crystal & symmetry & case & functional & remark & result \\
\hline
FeKMo2O8 & P-3m1, No. 164 & (10-10) face, 4.9 Å thick film & DFT (r2SCAN) & - & ionisation energy 5.68 eV \\
As3In7P2Sb2 & Cm, No. 8 & - & DFT (r2SCAN) & - & a-axis length 7.565 Å; lattice constant b 4.364 Å; c-axis length 25.19 Å \\
Cl4Cs2F2Mn & I4/mmm, No. 139 & (1 0 0) face, 10.3 Å thick film & DFT (r2SCAN) & - & EA 5.80 eV \\
CoGaSc2 & Fm-3m, No. 225 & - & DFT (PBEsol) & not the ground state & D(E) averaged from about 0.2 eV below to about 0.2 eV above E_F 0.629 states/eV per atom; average electron speed at the Fermi level 4.183 10⁵ m/s; spin polarization near E_F -2.10 %; isotropic shear modulus μ (Hill approximation) 44.27 GPa; aggregate Young's modulus Y (VRH) 116.5 GPa; elastic constant C11 151.4 GPa \\
CdSn4Te5 & I4/mmm, No. 139 & (1 0 0) face, 8.8 Å thick film & DFT (r2SCAN) & - & EA 3.99 eV \\
Mg2Pd2Sc & P-3m1, No. 164 & (10-11) face, 12.7 Å thick film & DFT (r2SCAN) & - & vacuum work function 3.62 eV \\
pseudowollastonite-type strontium metasilicate & - & selenium dopant on a silicon site (Se_Si) (site 2 of 2), on 1 of 6 sublattice sites & hybrid DFT (HSE06) & - & computed largest eigenvalue gap in the neighborhood of the Fermi level 3.975 eV; computed energy separation between the highest filled and lowest empty states 3.975 eV \\
IrPtSn4 & P4/mmm, No. 123 & (1 0 1) face, 7.4 Å thick film & DFT (r2SCAN) & - & E_surf 0.69 J/m2 \\